* pristine Ru(0001), Si atom (in SiH; bonded to H, and to 3 Ru of the surface) of the adsorbed product of the step SiH3(NiPr2) → SiH3* + NiPr2*, coverage 0.99 per nm²: r2SCAN ΔSCF on r2SCAN+rVV10 geometries (remark: not checked against measurements; the product may have lower forms) shift in Si 2p3/2 binding energy from that of Si bonded to 3 H and N in SiH3(NiPr2) vapor, after adding the surface's pre-adsorption work function -1.57 eV, initial-state part of the Si 2p3/2 shift (relative to Si bonded to 3 H and N in gaseous SiH3(NiPr2), after adding the adsorbate-free surface's work function) 1.72 eV, final-state (screening) part of the Si 2p3/2 shift (relative to Si bonded to 3 H and N in gaseous SiH3(NiPr2), after adding the adsorbate-free surface's work function) -3.29 eV
* gallium zinc oxide (amorphous, 2 Ga per 1 Zn), O atom (neighbours Ga at 1.82 Å (which has 3 O), Ga at 1.88 Å (4 O), Zn at 2.01 Å (4 O); 1.62 Å from the defect) at an O vacancy (charge +1; the missing O was bonded to 3 Ga; nearest metals Ga at 1.5 Å, Ga at 2.2 Å, Ga at 2.6 Å, Zn at 3.3 Å and Ga at 3.3 Å): HSE06 on r2SCAN geometries (remark: a learned potential made the glass; this form is never the stable one in HSE06) s-orbital spin population in the atom's PAW sphere 0.006 electrons, n_p↑ − n_p↓ within the atomic PAW sphere 0.047 electrons
* hexafluoroacetylacetone (enol) adsorbed on hydroxylated monoclinic HfO2(-111), with 2.3 terminal OH and 2.3 bridging OH per nm², coverage 0.76 per nm², reacted: split into C5HO2F6 (on Hf) and H (on O), 1 O-H bond opened: rev-vdW-DF2//r2SCAN+rVV10 (remark: not checked against measurements; other products may be lower) energy change on reactive adsorption of the gas-phase molecule (negative if exothermic) -1.87 eV
* wurtzite GaN in P6_3mc, H interstitial defect next to a N interstitial, charge 0, C1 symmetry, local vibrational mode: the 5th highest of 8: r2SCAN meta-GGA mode kinetic energy fraction on the defect N 0.80, mode kinetic energy fraction on the defect H 0.04, fraction of the mode's kinetic energy on a Ga atom 1.87 Å from the defect's N atom 0.03, fraction of the mode's kinetic energy on a Ga atom 1.86 Å from the defect's N atom 0.03, inclination to the c axis of the motion of the nitrogen atom in the defect 85 degrees
* wurtzite GaN with B on 25% of the cation sites, stress-free, one quasi-random Ga36B12N48 cell, single domain: HSE06 hybrid DFT (remark: not checked against measurements) stiffness coefficient C11 433 GPa, stiffness coefficient C12 147 GPa, stiffness coefficient C13 109 GPa, stiffness coefficient C33 425 GPa, stiffness coefficient C44 119 GPa
* am-In2O3, H atom (neighbours In at 1.93 Å (which has 5 O), In at 2.00 Å (5 O), In at 2.41 Å (5 O); nearest O at 2.78 and 2.80 Å) at an O vacancy holding two H (charge +2; as one H on metal and a hydroxyl; the missing O was bonded to 4 In; nearest metals In at 1.9 Å, In at 2.2 Å, In at 2.3 Å, In at 2.5 Å and In at 3.7 Å): HSE06 on r2SCAN geometries (remark: such values missed their lab check, which had only other elements; a learned potential made the glass) ²H quadrupolar coupling constant (C_Q) 0.054 MHz, electric-field-gradient (EFG) asymmetry η 0.20
* amorphous InGaZnO4 of low density (5.24 g/cm³), In atom (bonded to 5 O at 2.06 to 2.20 Å), defect-free, quenched sample 6: r2SCAN meta-GGA (remark: such values missed their lab check, which had only other elements; a learned potential made the glass) C_Q (e²qQ/h) of ¹¹⁵In -92 MHz, electric-field-gradient (EFG) asymmetry η 0.85
* cubic BP, Ru interstitial defect, in the growth that favours it most, with chemical potentials relative to the elements of -0.66 eV for Ru: r2SCAN with HSE06 band edges (remark: a lower state may be missing; not checked against measurements) energy of formation for net charge +1 with the electron chemical potential at the VBM 5.43 eV, energy of formation for net charge 0 with the electron chemical potential at the VBM 6.20 eV, energy of formation for net charge -1 with the electron chemical potential at the VBM 7.91 eV, energy of formation for net charge -2 with the electron chemical potential at the VBM 10.29 eV, defect formation energy at mid-gap 6.20 eV
* an adlayer of SiCl on Cu(111), 0.9 nm² cell: optB88-vdW//rev-vdW-DF2 average formation energy per adsorbate at a coverage of 1.1 nm⁻², relative to gas-phase SiH4, HCl and H2 -0.98 eV, average formation energy per adsorbate at a coverage of 3.3 nm⁻², relative to gas-phase SiH4, HCl and H2 -1.24 eV, average formation energy per adsorbate at a coverage of 4.4 nm⁻², relative to gas-phase SiH4, HCl and H2 -1.27 eV, average formation energy per adsorbate at a coverage of 5.5 nm⁻², relative to gas-phase SiH4, HCl and H2 -1.28 eV, average formation energy per adsorbate at a coverage of 6.7 nm⁻², relative to gas-phase SiH4, HCl and H2 -1.25 eV, average formation energy per adsorbate at a coverage of 10.0 nm⁻², relative to gas-phase SiH4, HCl and H2 -1.04 eV
* gas-phase ion-pair dissociation e⁻ + IrHCl → IrCl⁺ + H⁻ + e⁻: PBE0-D3(BJ)//ωB97X-D3(BJ) (remark: not checked against measurements) thermochemical threshold at 0 K 11.23 eV
* diamond (C), H interstitial defect: r2SCAN with HSE06 band edges (remark: such peaks were too low in GaN; not checked against measurements) vertical emission energy for radiative electron capture by the +1 state 2.51 eV
* amorphous SiO2 with 4.1 OH/nm², band of the Si-O stretch of O bonded to Hf and Si (mixed with the symmetric Hf-O stretch of O bonded to Hf and Si; motion of the slab's own bonds; the highest in wavenumber of 3 such; one mode per cell) at the reacting site after the step O-H* + (O)2HfCl2* → (O)3HfCl* + HCl (earlier: HfCl4 binds at O-H and loses Cl as HCl, then the grafted group loses Cl as HCl to another O-H), 1.5 nm² cell: r2SCAN+rVV10 (remark: such values missed their lab check in r2SCAN+rVV10; one small patch, and a learned potential made the glass; the product may have lower forms) harmonic frequency 1096 1/cm, harmonic frequency ω of the deuterated analog (D for H) 1096 1/cm
* bimolecular gas-phase insertion step SiCl2 + BCl3 → BCl2SiCl3: PBE0-D3(BJ)//ωB97X-D3(BJ) reaction enthalpy ΔH_r (298 K) -154.7 kJ mol⁻¹
* CaRh3B2 in P6/mmm, r2SCAN structure: PBEsol + Boltzmann transport with a constant mean free path (remark: not checked against measurements) Δρ_⊥/ρ_0 (orbital, averaged over three axes, Bλ = 100 T·nm) 1.8 %, Δρ_⊥/ρ_0 (orbital, averaged over three axes, Bλ = 1000 T·nm) 48 %, longitudinal orbital magnetoresistance Δρ/ρ at Bℓ = 100 T nm, averaged over three axes 0.36 %, longitudinal orbital magnetoresistance Δρ/ρ at Bℓ = 1000 T nm, averaged over three axes 9.5 %
* amorphous SiC:H dielectric whose H atomic fraction is 42% (represented by Si40C44H60), reaction Si-Si + HF → Si-F + H-Si of one molecule with one Si-Si bond, lowest found in a search over such bonds: rev-vdW-DF2 on r2SCAN+rVV10 geometries (remark: barely checked against measurements; the glass is a bond-switching model; probably about 0.2 eV too low, to judge by coupled cluster on molecules) transition-state energy relative to the gas-phase molecule and pristine glass 0.70 eV
* excess Ti atom in non-crystalline MoN, relaxed from the largest voids, mean over sites: RPBE on r2SCAN geometries (remark: the same calculation in r2SCAN missed its lab check; a learned potential made the glass; single hops understate the barrier to diffusion) lowest barrier for a single hop 1.33 eV, solution energy at the transition state of the lowest-barrier hop (bulk Ti reference) -0.44 eV
* SrCdGe in Pnma, r2SCAN structure, axes b < a < c: PBEsol + Boltzmann transport with a constant mean free path (remark: the same calculation in r2SCAN missed its lab check; the mean Hall coefficient's sign depends on the scattering that is assumed) weak-field ordinary Hall coefficient at 295 K with the magnetic field along the a axis -10.5 ×10⁻¹⁰ m³/C, ordinary low-field Hall coefficient R_H for B ∥ b at 295 K (negative for electrons) -17.0 ×10⁻¹⁰ m³/C, ordinary part of the weak-field Hall coefficient at 295 K for H//c (R_H < 0 if electron-like) -2.82 ×10⁻¹⁰ m³/C, orientation-averaged normal Hall coefficient at 295 K (low field, negative for n-type conduction) -10.1 ×10⁻¹⁰ m³/C
* splitting of a free SnO(OH) molecule into neutral Sn(OH) and O fragments: ωB97M-V//ωB97X-D3(BJ) (remark: not checked against measurements) 0 K bond dissociation energy 3.54 eV
* gas-phase reaction CoCp(CO)2 + Si(CH3)(OSiH3)3 → Co(CH3)(CO)2 + Si(OSiH3)3(cyclo[CHCHCHCHCH]), second reactant: a molecular model of a methyl; surface modeled: a low-k organosilicate: ωB97X-D3(BJ) ΔS_TS (298 K, 1 bar, singlet, step 1 of 2, vs. separated reactants) -218.7 J/(mol K), zero-point energy contribution to the transition-state enthalpy relative to the separated reactants (singlet pathway, step 1 of 2) 2.5 kJ mol⁻¹
* adsorbed CHCHCHCHCHCH on the Al-terminated γ-TiAl(110) surface: optB88-vdW//rev-vdW-DF2 (remark: the same calculation in rev-vdW-DF2 missed its lab check) formation energy w.r.t. CH4(g) + H2(g) 6.29 eV
* gas-phase dissociative electron attachment e⁻ + Al(iPr)Cl2 → Al(iPr)Cl⁻ + Cl: ωB97M-V//ωB97X-D3(BJ) (remark: not checked against measurements) thermochemical threshold at 0 K 3.50 eV
* reaction 13/3 Al(CH3)3(g) + TiI4(g) + 13/2 H2(g) → Al3Ti(s) + 4/3 AlI3(g) + 13 CH4(g): rev-vdW-DF2 (remark: this method missed its lab check, putting depositions too far uphill) E_elec(products) − E_elec(reactants) -9.45 eV, Δ_rG at 200 °C, p_i = 1 bar for every gas -8.58 eV, Δ_rG at 300 °C, p_i = 1 bar for every gas -8.62 eV, Δ_rG at 400 °C, p_i = 1 bar for every gas -8.62 eV
* ScNiSi3 in Cmmm, r2SCAN structure, axes c < a < b: LAK + Boltzmann transport with a constant mean free path (remark: the same calculation in r2SCAN missed its lab check; a component's sign depends on the scattering that is assumed; so anisotropic that a polycrystal's value can lie far from the mean) weak-field ordinary Hall coefficient at 295 K with the magnetic field along the a axis -1.67 ×10⁻¹⁰ m³/C, ordinary low-field Hall coefficient R_H for B ∥ b at 295 K (negative for electrons) 4.24 ×10⁻¹⁰ m³/C, ordinary part of the weak-field Hall coefficient at 295 K for H//c (R_H < 0 if electron-like) -1.90 ×10⁻¹⁰ m³/C, orientation-averaged normal Hall coefficient at 295 K (low field, negative for n-type conduction) 0.225 ×10⁻¹⁰ m³/C
* Pd5As in C2/m, r2SCAN structure, axes a < b < c: HSE06 hybrid DFT ρλ product (constant mean free path, from the direction-averaged conductivity) 15.7 ×10⁻¹⁶ Ω m²